DFT results

HSE06 ΔSCF on r2SCAN geometries run on amorphous InGaZnO4, Zn atom (with a share of the trapped electrons; neighbours O at 1.96 and 2.00 Å; nearest metal Ga at 2.49 Å; 1.65 Å from the defect) at an O vacancy (charge 0; the missing O was bonded to 2 Ga and 2 Zn; nearest metals Ga at 1.4 Å, Zn at 1.6 Å, Zn at 2.3 Å, Ga at 2.4 Å and Zn at 3.5 Å) (remark: not checked against measurements; a learned potential made the glass) finished: ΔEB(Zn 2p) with respect to the pristine-film Zn average = 0.26 eV